Q: What does HSE06 on r2SCAN geometries give for a Zn atom (bonded to 4 O; 3.89 Å from the defect) at an O vacancy holding one H (charge +1; as H on metal; the missing O was bonded to 1 Ga and 3 Zn; nearest metals Zn at 1.7 Å, Zn at 2.1 Å, Zn at 2.2 Å, Ga at 3.0 Å and Zn at 3.4 Å) in Ga-Zn-O in the amorphous phase (Ga:Zn at. ratio 1:5) (remark: such values missed their lab check; a learned potential made the glass)?
A: The quadrupole coupling C_Q of ⁶⁷Zn is 18.1 MHz.